| Crystal | System | Functional | Remark | Result |
|---|---|---|---|---|
| amorphous indium gallium zinc oxide with an atomic ratio of In:Ga:Zn = 2:1:3 | O atom (bonded to 1 In and 2 Ga; 3.84 Å from the defect) at an O vacancy (charge 0; the missing O was bonded to 3 In and 1 Zn; nearest metals In at 2.2 Å, In at 2.3 Å, Zn at 2.4 Å, Zn at 3.2 Å and Zn at 3.2 Å) | r2SCAN meta-GGA | such values missed their lab check; a learned potential made the glass; it may ionize in a larger cell; includes a lasting rearrangement of the glass | quadrupole coupling C_Q of ¹⁷O 5.26 MHz; field-gradient asymmetry η 0.52 |
| amorphous In-Ga oxide (In:Ga = 1:2) | O atom (bonded to 1 In and 2 Ga; 2.81 Å from the defect) at an O vacancy holding one H (charge -1; as H on metal; the missing O was bonded to 3 Ga; nearest metals Ga at 1.9 Å, Ga at 2.1 Å, Ga at 2.4 Å, Ga at 2.7 Å and Ga at 3.4 Å) | HSE06 on r²SCAN geometries | such values missed their lab check; a learned potential made the glass; it may ionize in a larger cell; metals trap two of the electrons, and in HSE06 such forms are almost never as stable as charge +1 | quadrupole coupling C_Q of ¹⁷O 5.52 MHz |
| amorphous In-Ga oxide (In:Ga = 1:1) | O atom (bonded to 3 In and 1 Ga at 1.93 to 2.33 Å), defect-free, quenched sample 7 | LAK on r²SCAN geometries | such values missed their lab check; a learned potential made the glass | quadrupole coupling C_Q of ¹⁷O 2.85 MHz |
| amorphous In-Ga oxide (In:Ga = 3:1) | O atom (bonded to 3 In and 1 Ga at 1.86 to 2.45 Å), defect-free, quenched sample 7 | r²SCAN with semicore states | such values missed their lab check; a learned potential made the glass | quadrupole coupling C_Q of ¹⁷O 2.46 MHz |